Formula  Space group  System  Method  Remark  Result
4H-carborundum  P6$_{3}$mc  $\mathrm{P_{Si}}$-$\mathrm{H_{i}}$, quasi-cubic (k) Si site, total magnetic moment 0 μB for q = +2 and 1 μB for q = +1, metastable configuration for q = +1  DFT (r2SCAN)  one charge is never the lowest (negative U); it has rearranged away from the named sites; the pair isn't bound at some charges; one vibration describes it poorly; such values missed their lab check  Huang Rhys factor (charge +2, from the geometry of charge +1) 13; effective phonon energy (charge +2, along the +2/+1 configuration coordinate) 54 meV; effective phonon energy (charge +1, along the +2/+1 configuration coordinate) 60 meV; emission width at 0 K (hole capture at charge +1) 0.33 eV
alpha-quartz silicon(IV) oxide  P3$_{2}$21  $\mathrm{B_{Si}}$-$\mathrm{H_{i}}$, total spin moment of 1 μB in the -1 charge state and 0 μB in the -2 charge state  DD-r2SCAN  one charge is never the lowest (negative U); it has rearranged away from the named sites; the pair isn't bound at some charges; one vibration describes it poorly; such values missed their lab check  Huang Rhys factor (charge -1, from the geometry of charge -2) 81; effective phonon energy (charge -1, along the -1/-2 configuration coordinate) 33 meV; Huang Rhys factor (charge -2, from the geometry of charge -1) 45; effective phonon energy (charge -2, along the -1/-2 configuration coordinate) 61 meV; emission width at 0 K (hole capture at charge -2) 0.78 eV
beta-Si3N4  P63/m  Ge on Si's site, net spin 1 μB at charge -1 and 0 μB at charge -2  hybrid DFT (HSE06)  one charge is never the lowest (negative U); it has rearranged away from the named sites; one vibration describes it poorly; such values missed their lab check  Huang Rhys factor (charge -1, from the geometry of charge -2) 45; effective phonon energy (charge -1, along the -1/-2 configuration coordinate) 37 meV; Huang Rhys factor (charge -2, from the geometry of charge -1) 95; effective phonon energy (charge -2, along the -1/-2 configuration coordinate) 27 meV; emission width at 0 K (hole capture at charge -2) 0.48 eV
indium gallium zinc oxide (InGaZnO$_{4}$)  P2/m  $\mathrm{Se_{O}}$, no cation disorder, O site with first shell of 2 Ga + 2 Zn at mean distance 2.03 Å, net spin moment 0 μB in charge state +2 and 1 μB in charge state +1  DD-r2SCAN  one charge is never the lowest (negative U); one vibration describes it poorly; from an extrapolated curve; such values missed their lab check  Huang Rhys factor (charge +1, from the geometry of charge +2) 130
elemental silicon (Si)  -  $\mathrm{Fe_{i}}$-$\mathrm{H_{i}}$, total magnetic moment 2 μB for q = +1 and 3 μB for q = 0, metastable configuration at q = 0  hybrid DFT (HSE06)  one vibration describes it poorly; such values missed their lab check  Huang Rhys factor (charge +1, from the geometry of charge 0) 12; effective phonon energy (charge +1, along the +1/0 configuration coordinate) 44 meV; effective phonon energy (charge 0, along the +1/0 configuration coordinate) 29 meV; emission width at 0 K (hole capture at charge 0) 0.14 eV
disilicon dinitride oxide (Si$_{2}$N$_{2}$O)  Cmc2$_{1}$  $\mathrm{V_{Si}}$, total magnetic moment 0 μB for q = -2 and 1 μB for q = -3, metastable configuration at q = -3  DD-r2SCAN  a lower electronic state was found; one vibration describes it poorly; such values missed their lab check  Huang Rhys factor (charge -2, from the geometry of charge -3) 36; effective phonon energy (charge -2, along the -2/-3 configuration coordinate) 77 meV; Huang Rhys factor (charge -3, from the geometry of charge -2) 110; effective phonon energy (charge -3, along the -2/-3 configuration coordinate) 32 meV
monoclinic zirconium(IV) oxide  P2$_{1}$/c  $\mathrm{Rh_{Zr}}$, total magnetic moment 1 μB for q = -4 and 0 μB for q = -5, metastable configuration at q = -5  HISS  one charge is never the lowest (negative U); it has rearranged away from the named sites; a lower electronic state was found; one vibration describes it poorly; such values missed their lab check  Huang Rhys factor (charge -4, from the geometry of charge -5) 74; effective phonon energy (charge -4, along the -4/-5 configuration coordinate) 16 meV; Huang Rhys factor (charge -5, from the geometry of charge -4) 87; effective phonon energy (charge -5, along the -4/-5 configuration coordinate) 20 meV
β-gallium sesquioxide  -  $\mathrm{C_{i}}$, total magnetic moment 1 μB for q = +3 and 0 μB for q = +2, metastable configuration at q = +2  DFT (r2SCAN)  one charge is never the lowest (negative U); one vibration describes it poorly; such values missed their lab check  Huang Rhys factor (charge +3, from the geometry of charge +2) 55; effective phonon energy (charge +3, along the +3/+2 configuration coordinate) 31 meV; effective phonon energy (charge +2, along the +3/+2 configuration coordinate) 38 meV
monoclinic hafnium(IV) oxide  P2$_{1}$/c  $\mathrm{Na_{Hf}}$, total spin moment of 2 μB in the +1 charge state and 1 μB in the 0 charge state  DD-r2SCAN  the same atoms are lower as another defect; one vibration describes it poorly; from an extrapolated curve; such values missed their lab check  Huang Rhys factor (charge +1, from the geometry of charge 0) 48
HfSiO4  I41/amd  vacancy of O, net spin 0 μB at charge +2 and 1 μB at charge +1  DD-r2SCAN  one charge is never the lowest (negative U); one vibration describes it poorly; such values missed their lab check  Huang Rhys factor (charge +2, from the geometry of charge +1) 39; effective phonon energy (charge +2, along the +2/+1 configuration coordinate) 69 meV; Huang Rhys factor (charge +1, from the geometry of charge +2) 47; effective phonon energy (charge +1, along the +2/+1 configuration coordinate) 44 meV; emission width at 0 K (electron capture at charge +2) 0.41 eV; emission width at 0 K (hole capture at charge +1) 0.58 eV
hexagonal lanthanum sesquioxide  P$\bar{3}$m1  $\mathrm{Mn_{La}}$, total spin moment of 4 μB in the 0 charge state and 5 μB in the -1 charge state  DFT (r2SCAN)  one vibration describes it poorly; from an extrapolated curve; such values missed their lab check  Huang Rhys factor (charge -1, from the geometry of charge 0) 81
gallium mononitride (GaN)  -  $\mathrm{Ga_{N}}$, total magnetic moment 1 μB for q = +3 and 2 μB for q = +2, metastable configuration at q = +2  DD-r2SCAN  one charge is never the lowest (negative U); one vibration describes it poorly; such values missed their lab check  Huang Rhys factor (charge +3, from the geometry of charge +2) 35; effective phonon energy (charge +3, along the +3/+2 configuration coordinate) 21 meV; Huang Rhys factor (charge +2, from the geometry of charge +3) 87; effective phonon energy (charge +2, along the +3/+2 configuration coordinate) 16 meV; emission width at 0 K (electron capture at charge +3) 0.36 eV
wurtzite AlN  P63mc  interstitial H, net spin 0 μB at charge +1 and 1 μB at charge 0, in a metastable form at charge +1  hybrid DFT (HSE06)  one charge is never the lowest (negative U); one vibration describes it poorly; such values missed their lab check  Huang Rhys factor (charge +1, from the geometry of charge 0) 17; effective phonon energy (charge +1, along the +1/0 configuration coordinate) 223 meV; effective phonon energy (charge 0, along the +1/0 configuration coordinate) 70 meV